PBEsol at r²SCAN's lattice gives substitutional oxygen in Si (charge -1, C2v symmetry, local vibrational mode: the highest of 2, an asymmetric Si-O-Si stretch) a harmonic frequency calculated in the 64-atom host supercell with one k-point of 850 cm⁻¹.
r²SCAN+rVV10 predicts that the band of the skeletal bend at N bonded to two C and Hf (mixed with the skeletal bend at Hf bonded to five C, two N and O; one mode per cell) at the reacting site before the step O-H* + O-Hf(C5H5)(NMe2)2* → (O)2Hf(C5H5)(NMe2)* + HNMe2 (earlier: HfCp(NMe2)3 binds at O-H and loses NMe2 as HNMe2) on amorphous SiO2 with a surface OH density of 4.1 nm⁻² (1.5 nm² surface cell) (remark: such values missed their lab check in r2SCAN+rVV10; one small patch, and a learned potential made the glass; less sure, as it couples to atoms that were held) has a harmonic vibrational frequency of 315 cm⁻¹ and a harmonic wavenumber after deuteration (H → D) of 280 cm⁻¹.